tetragonal Hf4Ru5Zn (P4/mmm) by TASK => near-Fermi-level density of states (DOS, window half-width ≈ 0.2 eV) 0.301 states/eV per atom
hexagonal LaPdAl (P-6m2) by RPA@r2SCAN => heat of formation -0.71 eV per atom
rhombohedral Hf3Sn2O10 (R-3m) by r²SCAN => heat of formation -2.95 eV per atom
monoclinic Cu2SnTe3 (Cc), under uniaxial strain of -3% in the [001] direction, other dimensions fixed by r²SCAN => theoretical electronic band gap 0.00 eV
orthorhombic Co4Ta2Si3Ge (Amm2) by PET-OMat-S (machine-learned potential) => atomic volume 13.1 Å³ per atom
orthorhombic TiNbNi2Al4 (Pmm2) by PET-OMat-S (machine-learned potential) => heat of formation -0.36 eV per atom
monoclinic LuAuSSe (C2/m) by PBEsol => mean distance between the gold site and the 5 closest atoms 2.655 Å
hexagonal YAu3Si2 (P6/mmm) by AM05 => theoretical electronic band gap 0.00 eV
tetragonal Fe2InSi (P4/mmm), (110)-layered antiferromagnetic order by HSE06 (remark: doubtful: it includes the strain energy of another functional's geometry) => E − EFM (reference started ferromagnetic) 23.18 meV per Fe atom
tetragonal Nb3MoRu2 (P4/mmm), uniaxial [001] strain of -0.75% by r²SCAN => mean lateral strain ε_lat 0.222 %
orthorhombic Mg2MnSe3 (Imm2), parallel spins by MS-PBEl => net magnetization 0.83 Bohr magnetons per atom
tetragonal Zn2SSe (I-42d) by PET-OMat-S (machine-learned potential) => atomic volume 21.8 Å³ per atom
TiVB2 (Pmc21) by r²SCAN => longest B bond length in the first coordination shell 1.785 Å
tetragonal SiGeS4 (I-4), -1% isotropic strain within the (100) plane by SevenNet-l3i5 (machine-learned potential) => E(ε) − E(0) 0.856 meV atom⁻¹, avg. in-plane stress (+ = tension) -0.560 GPa
orthorhombic Nb3VO8 (Pmmm), uniaxial [100] strain of -0.8% by PBEsol => near-Fermi-level density of states (DOS, window half-width ≈ 0.4 eV) 0.490 states/eV per atom, spin polarisation near the Fermi level 38.60 %, maximum site-projected spin moment 1.594 μ_B
MoCoGaC (P-3m1) by r²SCAN => atomic volume 11.7 Å³ per atom